Simulation summary

Ge3Ga3Sb3SeS2 (space group P31m), +1% uniaxial deformation along [11-20]
functional: HSE06+D3(BJ)
wavenumber of the lowest-lying optical phonon at the Brillouin zone centre (negative if imaginary): 55.54 cm⁻¹

Y2OSeF2 (space group R-3m)
functional: SevenNet-l3i5 (machine-learned potential)
volume: 16 Å³/atom

LuHBr (space group R-3m), on the lattice of LuHCl
functional: r2SCAN+D3(BJ)
average distance from each atom to its closest neighbor: 2.312 Å
mean distance d_avg of the 6 nearest atoms from the Br site: 2.923 Å

Ruddlesden-Popper Ba2SnO4 (space group I4/mmm), +4.5% shear strain between [001] and [100]
functional: rigid-ion Morse (force field)
remark: without LO-TO splitting
top zone-centre optical mode: 681 cm⁻¹

ScIrSi3 (space group I4mm)
functional: PBEsol
incompressibility: 139 GPa

thallium hexafluoroarsenate (space group R-3), +1.5% equibiaxial strain in (11-20)
functional: PET-OMat-S (machine-learned potential)
volume: 17 Å³/atom

Cd4As5P3 (space group P2)
functional: r2SCAN
S-wave velocity of the polycrystalline material: 2.158 km/s
elastic-constant Debye temperature TD: 247.2 K

Ba2ReH7 (space group Cm)
functional: r2SCAN
me*: 0.88 m_e

WGeSi (space group P4/mmm)
functional: optB88-vdW
DOS near EF (about ±0.2 eV): 0.189 states/eV per atom

TiZr4S3Se7 (space group P3m1)
functional: HSE06+D3(BJ)
theoretical energy band gap: 0.5 eV

LuAl2Si2 (space group P-3m1), +0.8% equibiaxial strain in (0001)
functional: HSE06
volume: 20 Å³/atom

chalcopyrite zinc tin nitride (space group I-42d)
functional: r2SCAN+D3(BJ)
volume: 13 Å³/atom

strontium orthogermanate (space group Ama2)
functional: r2SCAN
theoretical min. direct gap: 3.970 eV

BaLuO6Br (space group P312), under 3 GPa pressure
functional: HSE06
theoretical energy band gap: 3.0 eV

MgLa2SiO6 (space group I4/m)
functional: PBEsol
static εr: 25

Hf2RuCu (space group Fm-3m)
functional: optB88-vdW
theoretical energy band gap: 0.0 eV